## otherwise H-saturated Si(001)(2×1), reaction SnH3* → SnH* + H2(g) (elimination from an adsorbed fragment; the group's H leaves with one of its own H atoms) at the two atoms of one dimer (Ge-SnH3 and Ge-H), 2.36 nm² cell
transition-state theory on HSE06-D3(BJ)//r2SCAN+rVV10 results
remark: not checked against measurements; a higher saddle may lie on the way; the surface rearranged as it relaxed
log10 of the rate constant in s⁻¹ at 400 °C: 2.7
log10 of the rate constant in s⁻¹ at 600 °C: 5.0
log10 of the rate constant in s⁻¹ at 800 °C: 6.5
log10 of the rate constant in s⁻¹ at 1000 °C: 7.5

## Si(111) with each surface Si atom capped by one hydrogen atom, reaction Si-H* + SiCl4 → Si-SiCl3* + HCl (ligand exchange on a hydrogen-ended surface), 1.15 nm² cell
transition-state theory on rev-vdW-DF2//r2SCAN+rVV10 results
remark: not checked against measurements
base-10 logarithm of the forward reaction rate constant (s⁻¹) from the adsorbed complex at 300 °C: -7.8
base-10 logarithm of the forward reaction rate constant (s⁻¹) from the adsorbed complex at 400 °C: -4.7

## α-cristobalite SiO2(101) with 4.9 single silanols per nm², reaction O-AlMe2* + N2O → O-AlMe(OMe)* + N2 (oxidant's insertion; following O-H* + AlMe3 → O-AlMe2* + CH4; the grafted Al is bonded to one O and one OH of the surface), 1.63 nm² cell
transition-state theory on ωB97M-V//r2SCAN+rVV10 results
remark: not checked against measurements
log10 of the surface reaction rate constant in s⁻¹, starting from the adsorbed state, at 300 °C: -3.3
log10 of the surface reaction rate constant in s⁻¹, starting from the adsorbed state, at 400 °C: -0.9

## otherwise pristine Si(001)-2×1 surface except for one Sn atom located just underneath the site, reaction H* + H* → H2(g) (recombinative desorption) at neighbouring atoms of two dimers in one row (Si-H and Si-H), 2.36 nm² cell
transition-state theory on HSE06-D3(BJ)//r2SCAN+rVV10 results
remark: r2SCAN+rVV10 missed its lab check on barriers
log10 of the rate constant in s⁻¹ at 400 °C: -0.6
log10 of the rate constant in s⁻¹ at 600 °C: 2.6
log10 of the rate constant in s⁻¹ at 800 °C: 4.7
log10 of the rate constant in s⁻¹ at 1000 °C: 6.1

## hydroxylated monoclinic HfO<sub>2</sub>(-111) slab with surface densities of 2.3 terminal OH, 2.3 bridging OH and 2.3 H<sub>2</sub>O per nm², etch step *Hf + *OH + HF(g) + HF(g) → *Hf-F + HF(g) + H2O(g) (HF turning OH into H2O, with a second HF as the proton's relay), 1.31 nm² cell
transition-state theory on rev-vdW-DF2//r2SCAN+rVV10 results
remark: not checked against measurements; a barrierless path may exist; a higher saddle may lie on the way; a lower path may exist; the products lie above the transition state; the saddle covers only a later part of the step
log10 of the rate constant for crossing the barrier from the initial state, in s⁻¹, at 25 °C: 11.7

## clean GaN(000-1)-2×2 with Ga adatoms, reaction GaCl3(g) → GaCl2* + Cl* (dissociative adsorption; GaCl2 goes to the N rest atom and Cl to the Ga adatom) at an adatom and the nearest rest atom (bare Ga and bare N), 1.05 nm² cell
transition-state theory on r2SCAN+rVV10 results
remark: this method missed its lab check on barriers
log10 of the surface reaction rate constant in s⁻¹, starting from the adsorbed state, at 700 °C: 10.8
log10 of the surface reaction rate constant in s⁻¹, starting from the adsorbed state, at 900 °C: 11.2
log10 of the surface reaction rate constant in s⁻¹, starting from the adsorbed state, at 1100 °C: 11.5

## hydroxylated alpha-Al<sub>2</sub>O<sub>3</sub> (0001) surface with 15.3 bridging OH groups per square nanometre, reaction O-H* + Hf(NEt2)4 → O-Hf(NEt2)3* + HNEt2 (first ligand exchange), 1.37 nm² cell
transition-state theory on HSE06-D3(BJ)//r2SCAN+rVV10 results
remark: r2SCAN+rVV10 missed its lab check on barriers; a higher saddle may lie on the way
log10 of the surface reaction rate constant in s⁻¹, starting from the adsorbed state, at 100 °C: 3.9
log10 of the surface reaction rate constant in s⁻¹, starting from the adsorbed state, at 200 °C: 5.7
log10 of the surface reaction rate constant in s⁻¹, starting from the adsorbed state, at 300 °C: 6.9
log10 of the surface reaction rate constant in s⁻¹, starting from the adsorbed state, at 400 °C: 7.8

## clean 2×1 Si(001) with all top-layer sites occupied by germanium, reaction Sb (second layer) + Ge (top layer) → Sb (top layer) + Ge (second layer) (direct exchange between the top two layers; the two bonded atoms swap places directly, with no adatom or vacancy to help), 2.36 nm² cell
transition-state theory on HSE06-D3(BJ)//r2SCAN+rVV10 results
remark: not checked against measurements
log10 of the rate constant in s⁻¹ at 400 °C: 3.1
log10 of the rate constant in s⁻¹ at 600 °C: 5.5
log10 of the rate constant in s⁻¹ at 800 °C: 7.0
log10 of the rate constant in s⁻¹ at 1000 °C: 8.0